Simulation summary

When orthorhombic Nb5Ti [Cmmm, No. 65] is calculated with HSE06 (remark: without LO-TO splitting), the top optical phonon is 225 cm-1.
When cubic AlSiTa6 [Pm-3, No. 200] is calculated with BEEF-vdW, the theoretical band gap is 0.00 eV.
We ran r2SCAN on tetragonal Ni2PtY3 [P4/mmm, No. 123] and found that its volume is 19.8 Å³/atom.
We ran PET-OMAD-S (machine-learned potential) on tetragonal Al2MgSe4 [P-42m, No. 111] and found that its volume is 24.8 Å³/atom.
We ran PBEsol on cubic Al2CoCu [Fm-3m, No. 225] (cell parameters taken from IrCuAl2) (remark: doubtful) and found that its net moment is 0.00 μB/atom.
When tetragonal AlCo3V2 [P4/mmm, No. 123] is calculated with HISS (remark: doubtful), the volume is 12.4 Å³/atom.
We ran r2SCAN on orthorhombic Co5Pt [Cmmm, No. 65] and found that its volume is 11.7 Å³/atom.
We ran PBEsol on GeSi5 [Imm2] (+2% uniaxial strain along [001]) and found that its energy relative to the unstrained cell is 3.004 meV/atom and its uniaxial stress, positive in tension is 2.403 GPa.
When rhombohedral HgMnSe2 [R-3m, No. 166] is calculated with r2SCAN, the density of states within about 0.2 eV of the Fermi level is 0.116 states/eV per atom, the spin polarisation near the Fermi level is 92.76 % and the largest spin moment on one atom is 3.383 μB.
We ran PBEsol on tetragonal Li2O (lithium oxide) [P42/mnm, No. 136] (ε_biax = -1.2% in the (110) plane) and found that its energy relative to the unstrained cell is 2.189 meV/atom and its mean in-plane stress, positive in tension is -2.557 GPa.
When tetragonal AuPtW [I4mm, No. 107] is calculated with PBEsol (remark: doubtful), the Drude plasma energy (along c) is 5.160 eV.
We ran r2SCAN on TiRuFeGe [F-43m] (+3% uniaxial strain along [001], other dimensions held) and found that its theoretical smallest direct gap is 0.318 eV.
When tetragonal Fe3GaNi4 [P4/mmm, No. 123] is calculated with HISS (remark: doubtful: it relaxed to a cell whose proportions differ from the given one's by over 8%), the theoretical band gap is 0.00 eV.
We ran SCAN+rVV10 on PtTeCl2 [P21/m] and found that its mean electron mass is 0.42 m_e.
We ran r2SCAN on CsHgInF6 [P312] and found that its static permittivity is 6.3.
When tetragonal CNTiV [P4mm, No. 99] is calculated with MACE-MPA-0 (machine-learned potential), the energy of formation is -1.08 eV/atom.
We ran PBEsol on monoclinic Ag2Al2CuPt [C2, No. 5] and found that its density of states within about 0.2 eV of the Fermi level is 0.309 states/eV per atom, its shear modulus (Hill average) is 41.32 GPa, its Young's modulus (Hill average) is 112.6 GPa, its Poisson's ratio (Hill average) is 0.363, its longitudinal speed of sound in a polycrystal is 4.444 km/s and its transverse speed of sound in a polycrystal is 2.063 km/s.
We ran HSE06 on orthorhombic ordered Cd0.25Mg0.75O [Cmmm, No. 65] and found that its theoretical band gap is 3.83 eV.
When kesterite CZTS (ε_biax = -1.2% in the (001) plane) is calculated with revPBE0, the theoretical band gap is 2.06 eV.
We ran r2SCAN on hcp indium [P63/mmc, No. 194] and found that its elastic constant C44 is -1.67 GPa.
When tetragonal Ag2Ge2Sr [I4/mmm, No. 139] is calculated with r2SCAN, the density of states within about 0.2 eV of the Fermi level is 0.292 states/eV per atom, the Drude plasma energy (mean over directions) is 5.278 eV, the Drude plasma energy (in the basal plane) is 4.860 eV, the Drude plasma energy (along c) is 6.027 eV, the resistivity times mean free path, ρλ (mean over directions) is 16.02 10⁻¹⁶ Ω m² and the resistivity times mean free path, ρλ (in the basal plane) is 18.49 10⁻¹⁶ Ω m².
As measured, HfO2 (phase not stated) has a band gap of 5.8 eV. When t-hafnium oxide is calculated with evGW0@PBEsol, the theoretical band gap is 6.49 eV.
We ran LDA on Sc2HfAu [P4/mmm] and found that its lowest optical phonon at the zone centre (negative if imaginary) is 89.57 cm⁻¹.
We ran r2SCAN on TiOsTe [F-43m] (remark: doubtful) and found that its mean electronic relative permittivity is 17.56, its mean lattice thermal conductivity at 300 K is 20.96 W/(m K), its mean lattice thermal conductivity at 300 K with a single isotope of each element is 21.57 W/(m K) and its long-wavelength refractive index (mean over directions) is 4.190.
We ran LDA on tetragonal BCaCuN [P4/nmm, No. 129] and found that its density of states within about 0.2 eV of the Fermi level is 0.253 states/eV per atom.
We ran HSE06 on delafossite copper gallium oxide (under biaxial strain of +1% in the (10-10) plane, other dimensions fixed) and found that its lowest optical phonon at the zone centre (negative if imaginary) is 129.3 cm⁻¹.
We ran LAK on Ba3SrO3 [R3m] and found that its energy of mixing from Ba4O3 and Sr4O3 in the P-43m structure is 6.927 meV/atom.
We ran HSE06 on orthorhombic ordered In0.6Ga0.4P0.6As0.4 [Imm2, No. 44] (remark: without LO-TO splitting) and found that its top optical phonon is 350 cm-1.
When LaIr [C2/m] is calculated with mBEEF, the volume is 30.6 Å³/atom.
When triclinic Ag2AsO6Ta [P-1, No. 2] (cell parameters taken from Ag2VAsO6) is calculated with r2SCAN (remark: without LO-TO splitting), the top optical phonon is 945 cm-1.
We ran LDA on trigonal ReSeTe3Ti [P3m1, No. 156] (remark: doubtful) and found that its net moment is 0.00 μB/atom.
When trigonal GaO3Pb [P-31m, No. 162] (cell parameters taken from AlPbO3) is calculated with PBEsol, the lowest optical phonon at the zone centre (negative if imaginary) is 53.79 cm⁻¹.